First-principles data

HfTiFeIr (space group F-43m), neutral Hf vacancy, 32-atom cell by r2SCAN meta-GGA (remark: doubtful) → density of states N(E) averaged over approximately E$_{F}$ ± 0.4 eV 0.581 states/eV per atom, spin polarisation of the electronic states near the Fermi level 4.88 %, maximum site-projected spin moment 2.453 μ_B
CrRh$_{3}$ (space group Pm$\bar{3}$m, no. 221), As$_\text{Rh}$ center, substitution level 1/24 by r2SCAN meta-GGA (remark: doubtful) → density of states N(E) averaged over approximately E$_{F}$ ± 0.4 eV 0.957 states/eV per atom, spin polarisation of the electronic states near the Fermi level 28.60 %, maximum site-projected spin moment 2.853 μ_B
Au5Ag (space group Amm2) by r2SCAN+SOC → density of states N(E) averaged over approximately E$_{F}$ ± 0.4 eV 0.308 states/eV per atom
Zr$_{2}$Cu$_{3}$AgSi$_{4}$ (space group C222, no. 21) by GGA-PBEsol (remark: doubtful: it relaxed to a cell whose proportions differ from the given one's by over 8%) → density of states N(E) averaged over approximately E$_{F}$ ± 0.4 eV 0.267 states/eV per atom, mixing energy relative to ZrCu$_{2}$Si$_{2}$ and ZrAg$_{2}$Si$_{2}$ in the I4/mmm structure 20.15 meV per atom
Hf$_{2}$PtGe$_{2}$ (space group C2/m, no. 12) by HSE06 hybrid DFT → density of states N(E) averaged over approximately E$_{F}$ ± 0.4 eV 0.288 states/eV per atom
MnRuRhSi (space group F$\bar{4}$3m, no. 216) by v2-sregTM → density of states N(E) averaged over approximately E$_{F}$ ± 0.4 eV 0.497 states/eV per atom, spin polarisation of the electronic states near the Fermi level 93.87 %, maximum site-projected spin moment 3.326 μ_B
Hf3Ti2Sb3 (space group P63/mcm) by GGA-PBEsol → density of states N(E) averaged over approximately E$_{F}$ ± 0.4 eV 0.845 states/eV per atom
MgScRhIn$_{3}$ (space group Pmma, no. 51), La$_\text{Sc}$ center, substitution level 1/4 by r2SCAN+SOC → density of states N(E) averaged over approximately E$_{F}$ ± 0.4 eV 0.356 states/eV per atom
Ca$_{5}$AuZn$_{4}$ (space group P4/mmm, no. 123) by PBEsol+SOC → density of states N(E) averaged over approximately E$_{F}$ ± 0.4 eV 0.650 states/eV per atom, VRH shear modulus G 22.54 GPa, VRH-averaged elastic modulus E 56.95 GPa, elastic stiffness c11 61.10 GPa, elastic stiffness c12 31.29 GPa, elastic stiffness c13 30.81 GPa
Mg$_{6}$IrZn (space group I4/mmm, no. 139) by HSE06 hybrid DFT → density of states N(E) averaged over approximately E$_{F}$ ± 0.4 eV 0.267 states/eV per atom, VRH shear modulus G 31.57 GPa, VRH-averaged elastic modulus E 79.89 GPa, elastic stiffness c11 119.3 GPa, elastic stiffness c12 17.02 GPa, elastic stiffness c13 46.65 GPa
CaLa$_{3}$Pt$_{8}$ (space group Cm, no. 8), K$_\text{La}$ center (next to 1 Ca, 3 La and 12 Pt), substitution level 1/9 by GGA-PBEsol → density of states N(E) averaged over approximately E$_{F}$ ± 0.4 eV 0.557 states/eV per atom
Sr2Zn4InAl3 (space group P-4m2), neutral Al-on-Zn antisite (site 1 of 3), 30-atom cell by r2SCAN meta-GGA → density of states N(E) averaged over approximately E$_{F}$ ± 0.4 eV 0.334 states/eV per atom
Cr$_{4}$NiGaS$_{8}$ (space group I$\bar{4}$m2, no. 119) by optB88-vdW → density of states N(E) averaged over approximately E$_{F}$ ± 0.4 eV 0.439 states/eV per atom, spin polarisation of the electronic states near the Fermi level 58.77 %, maximum site-projected spin moment 2.744 μ_B
La$_{3}$Pd$_{5}$Si (space group C2/m, no. 12), Ag$_\text{Pd}$ center (12-fold site), substitution level 1/20 by HSE06 hybrid DFT → density of states N(E) averaged over approximately E$_{F}$ ± 0.4 eV 0.394 states/eV per atom
Cu$_{2}$In$_{3}$ (space group P$\bar{3}$m1, no. 164), Sn$_\text{In}$ center (11-fold site), substitution level 1/18 by GGA-PBEsol → density of states N(E) averaged over approximately E$_{F}$ ± 0.4 eV 0.344 states/eV per atom
BaSrRhO$_{3}$ (space group C2/m, no. 12) by HSE06 hybrid DFT → density of states N(E) averaged over approximately E$_{F}$ ± 0.4 eV 0.268 states/eV per atom
Ca$_{2}$Ni$_{4}$AlSi$_{3}$ (space group P$\bar{4}$m2, no. 115), Si$_\text{Ni}$ (q = 0) center (site 1 of 3), 30 atoms/cell by DFT-LDA → density of states N(E) averaged over approximately E$_{F}$ ± 0.4 eV 0.549 states/eV per atom
LaTa$_{4}$O$_{12}$ (space group Im$\bar{3}$m, no. 229), Sb$_\text{Ta}$ center, substitution level 1/8 by r2SCAN meta-GGA → density of states N(E) averaged over approximately E$_{F}$ ± 0.4 eV 0.373 states/eV per atom
Ti$_{2}$Pt$_{3}$Ni$_{3}$ (space group Pmmm, no. 47) by r2SCAN+rVV10 → density of states N(E) averaged over approximately E$_{F}$ ± 0.4 eV 0.514 states/eV per atom
Ti$_{3}$AgAl$_{4}$ (space group P2/m, no. 10) by HSEsol → density of states N(E) averaged over approximately E$_{F}$ ± 0.4 eV 0.522 states/eV per atom
Pb$_{2}$CrReO$_{6}$ (space group Fm$\bar{3}$m, no. 225) by GGA-PBEsol (remark: doubtful) → density of states N(E) averaged over approximately E$_{F}$ ± 0.4 eV 0.263 states/eV per atom, spin polarisation of the electronic states near the Fermi level -63.58 %, maximum site-projected spin moment 2.290 μ_B
Sr$_{2}$CuO$_{2}$Cl$_{2}$ (space group I4/mmm, no. 139), S$_\text{Cl}$ center, substitution level 1/10 by BEEF-vdW → density of states N(E) averaged over approximately E$_{F}$ ± 0.4 eV 0.167 states/eV per atom
Be$_{7}$FeCu$_{8}$ (space group Cmmm, no. 65), intermediate defect pair by HSE06 hybrid DFT → density of states N(E) averaged over approximately E$_{F}$ ± 0.4 eV 0.225 states/eV per atom, spin polarisation of the electronic states near the Fermi level -5.97 %, net spin magnetic moment per cell 6.377 μ_B, maximum site-projected spin moment 3.237 μ_B
ScTiCu4Al2 (space group Fddd), Lu substituting for Sc, 1 in 4 by r2SCAN meta-GGA → density of states N(E) averaged over approximately E$_{F}$ ± 0.4 eV 0.308 states/eV per atom
Ca$_{2}$Pt$_{3}$InGa$_{4}$ (space group P$\bar{4}$m2, no. 115), Ca$_\text{Ga}$ (q = 0) center (site 2 of 3), 30 atoms/cell by HSE06 hybrid DFT → density of states N(E) averaged over approximately E$_{F}$ ± 0.4 eV 0.360 states/eV per atom
HfTiMoSi$_{6}$ (space group P2, no. 3), Si$_\text{Ti}$ (q = 0) center, 36 atoms/cell by r2SCAN+SOC → density of states N(E) averaged over approximately E$_{F}$ ± 0.4 eV 0.298 states/eV per atom
Pt$_{3}$S$_{2}$Se$_{2}$Te$_{2}$ (space group Cm, no. 8) by HSEsol → density of states N(E) averaged over approximately E$_{F}$ ± 0.4 eV 0.178 states/eV per atom
Y$_{6}$GaTe$_{5}$ (space group C2/m, no. 12), V$_\text{Te}$ (q = 0) center (site 2 of 3), 36 atoms/cell by r2SCAN meta-GGA → density of states N(E) averaged over approximately E$_{F}$ ± 0.4 eV 0.453 states/eV per atom
MgZrCu$_{4}$ (space group F$\bar{4}$3m, no. 216), Mg$_\text{Zr}$ (q = 0) center, 24 atoms/cell by optB88-vdW → density of states N(E) averaged over approximately E$_{F}$ ± 0.4 eV 0.474 states/eV per atom
Cu$_{2}$In$_{2}$Sb (space group C2/m, no. 12) by r2SCAN meta-GGA → density of states N(E) averaged over approximately E$_{F}$ ± 0.4 eV 0.367 states/eV per atom
Hf4NbS10 (space group C2/m), Sb substituting for S (site 3 of 5), 1 in 30 by r2SCAN+D3(BJ) (remark: doubtful: the cells may differ in a second way, such as a distortion that only some of them made, so their differences needn't come from the stated change) → density of states N(E) averaged over approximately E$_{F}$ ± 0.4 eV 0.149 states/eV per atom
HfCo$_{2}$ (space group Fd$\bar{3}$m, no. 227) by r2SCAN meta-GGA → density of states N(E) averaged over approximately E$_{F}$ ± 0.4 eV 1.224 states/eV per atom